Mg2Re2Si2C [I4/mmm] by r²SCAN -> formation energy 0.04 eV per atom
Sn2TaO2F5 [C2/c], without spin polarization by r2SCAN+rVV10 -> volume 18.2 Å³ per atom
intermetallic Ti2TcSn [Fm-3m] by r²SCAN -> formation energy -0.31 eV per atom
PHF4 (tetrafluorophosphorane) [Cmcm] by r2SCAN+D4 -> net magnetic moment 0.00 μB per atom